strontium neptunium oxide Sr5Np5O18 (P-1) / r²SCAN+U / formation enthalpy -3.37 eV atom⁻¹
Sc6P2N (P21/c) / r2SCAN meta-GGA / C46 -2.6 GPa
silver manganese chromium sulfide AgMnCrS4 (Imma) / r2SCAN meta-GGA / Bader partial charge averaged over Ag sites 0.48 e / Bader partial charge averaged over Mn sites 1.36 e / Bader partial charge averaged over Cr sites 1.41 e / Bader partial charge averaged over S sites -0.81 e
SrCa2SbO6 (R-3) / r2SCAN meta-GGA / formation enthalpy -2.44 eV atom⁻¹